First-principles data

At the PBEsol (partly with r2SCAN force constants) + T-matrix and Boltzmann transport level, oxygen in an interstitial position (O_i) in c-boron nitride (defect charge -2, carrier-phonon scattering not included) (remark: the same calculation in r2SCAN missed its lab check on dopants that give free carriers; the defect's scattering is probably a little low) shows a κ_lat(300 K) at a defect concentration of 1×10¹⁷ cm⁻³ of 865 W/(m K), a phonon thermal conductivity at 300 K and a defect density of 1 × 10¹⁸ cm⁻³ of 835 W/(m K), a lattice heat conductivity for 1 × 10¹⁹ defects per cubic centimeter at 300 K of 656 W/(m K), a k_ph (300 K, defect conc. 1e20 cm⁻³) of 311 W/(m K) and a lattice thermal conductivity (LTC) with 1 × 10^21 defects/cm^3 at T = 300 K of 118 W/(m K). At the optB88-vdW//rev-vdW-DF2 level, the reaction CH3CH2CH2N(CH3)CH3* → CH3CHCH2N(CH3)CH3* + H* on Al-terminated θ-CuAl2(001) (remark: the same calculation in rev-vdW-DF2 missed its lab check) shows an activation energy (E_a) relative to the adsorbed reactant state of 1.34 eV and a transition-state energy relative to the gas-phase reactant of 0.20 eV. At the scalar-relativistic LDA level, a two-atom system of uncharged Mg and Rb in free space (lowest state found, referenced to the free atoms) (remark: not checked against measurements) shows an interaction energy ΔE_int at 0.5 Å of 929.0 eV, an interaction energy ΔE_int at 0.6 Å of 537.4 eV, an interaction energy ΔE_int at 0.7 Å of 317.8 eV, an interaction energy ΔE_int at 0.8 Å of 199.2 eV, an interaction energy ΔE_int at 0.9 Å of 132.7 eV and an interaction energy ΔE_int at 1 Å of 92.54 eV. At the r2SCAN+rVV10 level, a surface Cu atom (bonded to 9 Cu, and to Br of the adsorbate; level with the adsorbate-free surface's top heavy atom; one of 3 alike) beside adsorbed atomic Br on bare Cu(111) (coverage 1.14 per nm²) shows a smallest bonded Cu–Cu distance of 2.47 Å, a length of the longest copper–copper bond of 2.60 Å and a surface–adsorbate Cu–Br bond length of 2.50 Å. At the HSE06 on r2SCAN geometries level, an H atom (neighbours Zn at 1.71 Å (which has 3 O), In at 1.91 Å (4 O); nearest O at 2.50 and 2.57 Å) at an O vacancy holding one H (charge 0; as H on metal; the missing O was bonded to 3 In and 1 Zn; nearest metals In at 2.1 Å, Zn at 2.3 Å, In at 2.5 Å, In at 2.8 Å and Ga at 3.0 Å) in amorphous InGaZnO4 (remark: a learned potential made the glass; this form is never the stable one in HSE06) shows a spin-up minus spin-down s-electron count in the atomic PAW sphere of 0.001 electrons. According to GGA-PBEsol, the band of the rock of SiH2 bonded to C and Si (mixed with the motion of the slab's own bonds; one mode per cell) at the reacting site after the step SiH3CH3(g) → SiH2CH3* + H* (at the two atoms of one dimer (bare Si and bare Si)) on clean, 2×1-reconstructed (001) face of silicon (cell area 2.4 nm²) (remark: not checked against measurements; the product may have lower forms; rough, from few k-points) has an infrared band strength per cell, summed over the two in-plane axes of 5.5 km/mol. At the scalar-relativistic LDA level, a two-atom system of uncharged In and Pt in free space (lowest state found, referenced to the free atoms) (remark: not checked against measurements; lacks spin-orbit coupling, which matters here) shows an interaction energy ΔE_int at 1.1 Å of 191.2 eV, an interaction energy ΔE_int at 1.2 Å of 122.7 eV, an interaction energy ΔE_int at 1.3 Å of 78.62 eV, an interaction energy ΔE_int at 1.4 Å of 49.36 eV, an interaction energy ΔE_int at 1.5 Å of 29.98 eV and an interaction energy ΔE_int at 1.6 Å of 17.30 eV. According to HSE06 on r2SCAN+rVV10 geometries, wurtzite GaN with compensating vacancies on 2.08% of the cation sites and compensating vacancies on 2.08% of the N sites (stress-free, Ga47N47 cell, lowest unconstrained path found for polarization reversal in 48 formula units) has a computed band gap E_g (at the transition state) of 1.92 eV. According to r2SCAN meta-GGA, hydrogen interstitial close to the amorphous ZrO2/amorphous Al2O3 interface (site in a-Al2O3 at 0.6 Å from interface no. 1, bound to 1 O in the +1 state and to 2 Zr in the -1 state) (remark: one site in one model; one charge is only metastable; the same calculation in HSE06 missed its lab check) has a Fermi level above the amorphous ZrO2 VBM at which charge states +1 and 0 have equal formation energy of 4.45 eV. At the r2SCAN meta-GGA level, the tetragonal P42/nmc phase of Hf0.5Zr0.5O2 with La (3.12% of cation sites) and Ga (3.12% of cation sites), charge-balanced by vacancies on 1.56% of the O sublattice (zero pressure, one Hf15Zr15LaGaO63 SQS) (remark: not checked against measurements) shows a pseudocubic short-axis length of 5.092 Å, an intermediate pseudocubic lattice parameter of 5.106 Å and a largest of the three pseudocubic cell lengths of 5.222 Å. According to HSE06 hybrid DFT, missing O atom near the interface of amorphous HfO2 with amorphous InGaZn4O7 (distance to interface 1 = 0.6 Å, in a-InGaZn4O7, nearest neighbors 1 × Ga, 1 × Hf, 1 × Zn) (remark: one site in one model; one charge is only metastable; the glass itself may hold the carrier; a nearby site is lower; a lower state of another sort isn't counted; includes a wider rearrangement of the stack; not converged with the cell's size; a lower structure may be missing; this method missed its lab check; includes rebonding) has a total mass-weighted displacement, +2/0 of 31.7 amu^½ Å. At the RPBE + defect scattering theory level, a nickel antisite on the silicon site (Ni_Si) in nickel disilicide (space group Fm-3m) (remark: not checked against measurements; the real crystal may never be dilute in its defects) shows a Δρ_0/c in the dilute limit of 11.2 μΩ cm per at.%.